First-principles data

| Compound | Space group | System | Functional | Result | expt. |
|---|---|---|---|---|---|
| LiBC₄P₄ | P4̄3m, No. 215 | - | r2SCAN | frequency of the lowest Γ-point optical mode (negative values denote imaginary frequencies) -28.64 cm⁻¹; mean electronic dielectric constant ε_∞ 2.962; directionally averaged long-wavelength refractive index 1.721; optical birefringence (extraordinary minus ordinary) 0.000 | - |
| GaB₄P₅ | R3m, No. 160 | - | TM | calculated VBM–CBM gap 0.0 eV | - |
| GaLaSeS | Pm, No. 6 | - | PBEsol | effective mass of electrons 0.46 mₑ | - |
| indium aluminum nitride In₅AlN₆ | P3m1, No. 156 | - | PET-OMAD-S (machine-learned potential) | average lattice thermal conductivity at 300 K 44.84 W m-1 K-1; κ_lat ⊥ c at 300 K 50.67 W m-1 K-1; lattice thermal conductivity in the c direction at 300 K 33.19 W m-1 K-1; orientation-averaged phonon thermal conductivity at 300 K for isotopically pure material 45.13 W m-1 K-1 | - |
| scandium sulfide Sc₂S₃ | C2/m, No. 12 | -0.75% strain applied along the [010] axis | DD-r2SCANH | calculated VBM–CBM gap 2.3 eV | unstrained Sc2S3 (Fddd): band gap = 2.8 eV |
| AlBNP | Pmc2₁, No. 26 | - | PBEsol | formation energy -0.6 eV per atom | - |
| Co₂YLaGe₂Si₄ | Amm2, No. 38 | - | SevenNet-l3i5 (machine-learned potential) | formation energy -0.6 eV per atom | - |
| Ti4Bi2Sb5As | Amm2 | -2.4% biaxial strain in the (010) plane | r2SCAN | maximum first-shell bond length around bismuth 3.003 Å; strain perpendicular to the (010) plane 1.660 % | - |